Calculated properties

OsRb2Cl3Br3 (Fmm2), at the lattice parameters of K2OsCl3Br3 by PBE → calculated bandgap 0.00 eV
Al2Sn (Immm) by PBE → length of lattice vector a 3.077 Å, b lattice parameter 3.962 Å, cell parameter along the c axis 10.24 Å, calculated density 4.595 g cm⁻³, average nearest-neighbor distance 2.915 Å, shortest center-to-vertex distance in the Sn coordination polyhedron 3.077 Å
Mo3WS6Se2 (Cm), at 4 GPa by PET-OMAD-S+D3(BJ) (machine-learned potential) → average volume per atom 16.2 Å^3/atom
TiS2 (P-3m1), +2.4% [1-100] uniaxial strain, lateral dimensions fixed by PBE+D3(BJ) (remark: doubtful) → D(E) averaged from about 0.2 eV below to about 0.2 eV above E_F 0.158 states/eV per atom
antifluorite Na2S, under biaxial strain of +0.5% in the (001) plane by GW (G0W0 from PBE) → calculated bandgap 4.13 eV
MoZrN2 (P-6m2) by PBE (remark: doubtful) → cell parameter along the c axis 5.646 Å
AlIn3N4 (P3m1) by SevenNet-l3i5 (machine-learned potential) → ΔE_f -0.23 eV per atom
NiCo5Ta2Ti2 (P4mm) by PBEsol → length of lattice vector a 3.009 Å, cell parameter along the c axis 13.99 Å, calculated density 10.63 g cm⁻³, average nearest-neighbor distance 2.523 Å
KPb2 (Fd-3m) by PBE (remark: doubtful) → D(E) averaged from about 0.2 eV below to about 0.2 eV above E_F 0.830 states/eV per atom
TlCsBr3 (Fm-3m), at the lattice parameters of CsTlCl3 by LDA (remark: doubtful) → D(E) averaged from about 0.4 eV below to about 0.4 eV above E_F 0.171 states/eV per atom
Ge2Ga2S5 (P-3m1) by rev-vdW-DF2 → D(E) averaged from about 0.2 eV below to about 0.2 eV above E_F 0.098 states/eV per atom
tetragonal BaC2 (I4/mmm) by WC → ΔE_f 0.13 eV per atom [experiment: formation enthalpy -18 kcal/mol (298 K)]
TaPtSe4 (C2/m), at 4 GPa by PBE+D3(BJ) → length of lattice vector a 12.60 Å, b lattice parameter 3.563 Å, cell parameter along the c axis 6.122 Å, calculated density 9.548 g cm⁻³, average nearest-neighbor distance 2.543 Å
Hg3SeTe2 (P3m1), -2.4% axial strain in the [0001] direction by optB88-vdW → calculated bandgap 0.00 eV
Ga2NP (P3m1) by r2SCAN → lowest Γ-point phonon frequency excluding acoustic modes (imaginary reported as negative) 95.96 cm⁻¹
Be4Se3S (P-43m), under biaxial strain of -2% in the (111) plane by HSE06@PBE → calculated bandgap 3.29 eV